| crystal | space group | system | functional | bulk modulus B$_0$ [GPa] |
|---|---|---|---|---|
| Fe$_5$Co$_3$ | Pn$\bar{3}$m, no. 224 | - | r2SCAN | 198 |
| Tb$_5$GeSi$_2$ | I4/mcm, no. 140 | no spin | r2SCAN | 66 |
| YbTaO4 | P2/c | - | r2SCAN | 156 |
| ordered Sr$_{0.75}$Ca$_{0.25}$O | Pm$\bar{3}$m, no. 221 | - | r2SCAN | 98 |
| V$_2$F$_7$ | C2/c, no. 15 | - | r²SCAN+U | 27 |
| Ba$_3$Ta$_4$O$_{12}$ | Im$\bar{3}$m, no. 229 | - | r2SCAN | 204 |
| Rb$_2$Mg$_2$S$_3$ | C2/m, no. 12 | - | r2SCAN | 29 |
| V3Se2 | I4/mmm | - | r²SCAN+rVV10 | 59 |
| CuSbS | Pnma, no. 62 | - | r²SCAN+rVV10 | 67 |
| Mn$_4$O(PO$_4$)$_2$ | P2$_1$/c, no. 14 | - | r²SCAN+U | 105 |
| cobalt monoboride | Pnma, no. 62 | - | r2SCAN | 327 |
| Zr2Mn4P3 | P-62m | - | r2SCAN | 150 |
| LiAlAs$_2$O$_7$ | C2, no. 5 | - | r²SCAN+rVV10 | 123 |
| ferroelectric RbH2PO4 | Fdd2 | - | r2SCAN | 27 |
| La$_2$SnSe | R$\bar{3}$m, no. 166 | - | r²SCAN+rVV10 | 56 |
| Ba$_2$Ir$_5$B$_4$ | Fmmm, no. 69 | - | r2SCAN | 180 |